First-principles data

## α-quartz SiO2(0001) with 9.7 geminal silanols per nm², etch step (*O)2Si(OH)2 + COF2(g) → (*O)2SiF(OH) + COF(OH)(g) (COF2 replacing OH), 1.44 nm² cell
r²SCAN+rVV10 results
Si-F distance at the transition state (a bond that the reaction forms): 2.02 Å
O-C distance at the transition state (a bond that the reaction forms): 1.48 Å
F-C distance at the transition state (a bond that the reaction breaks): 1.64 Å
Si-O distance at the transition state (a bond that the reaction breaks): 1.75 Å
lower bound on the transition state's imaginary frequency: 233 cm-1